crystal, space group, system, functional, remark, result
Zr in place of one Rh atom 4.0 Å below the Rh(110) surface, -, -, RPBE on rescaled rev-vdW-DF2 geometries, the same calculation in rev-vdW-DF2 missed its lab check on pure metals, "substitution energy E_sub (Zr on the Rh site, elemental solid reference states) -2.32 eV; energy of the impurity at this site relative to the same kind of site 5.2 Å deep (negative means more stable here) -0.15 eV"
bare monoclinic HfO2(-111), -, "one impact of a neutral 50 eV Ne atom, incident along the normal, aimed at a point 0.1 Å from the highest Hf atom, on a line that passes 1.69 Å from O at the top and 0.10 Å from Hf 0.9 Å below the top, slab at 0 K", r2SCAN molecular dynamics, "the pseudopotentials make the closest collision's repulsion too high; the total energy wasn't well conserved; one trajectory, not a mean", "final kinetic energy of the remaining atoms after 527 fs 5.13 eV; net potential energy gained by the end of the 527 fs simulation 5.81 eV; energy transferred to the surrounding solid, modelled by damping, over the full 527 fs trajectory 7.94 eV"
diamond cubic Si, "Fd-3m, no. 227", "Au–Li complex (Au_{Si}–Li_{i}), charge -1, spin 1/2, about C1 symmetry, nucleus: Si with 4 Si at 2.36 to 2.37 Å, 3.86 Å from the atom with the most spin", HSE06, the isotropic part lacks core polarization, ²⁹Si isotropic hf coupling (Axx + Ayy + Azz)/3 -24.8 MHz; silicon-29 dipolar hyperfine coupling constant (A∥ − A_iso)/2 -3.96 MHz
O vacancy with added H and F near the interface of Al2O3 on GaN(0001), -, "0.8 Å into the amorphous Al2O3 from interface 1, the Ga face, (0001), of GaN against Al2O3", r²SCAN, one site in one model; not checked against measurements, energy to remove the bound H and F as free atoms at constant charge 0 8.00 eV; binding energy (positive if bound) relative to a free H atom and a free F atom (Fermi level at the CBM of GaN) 8.00 eV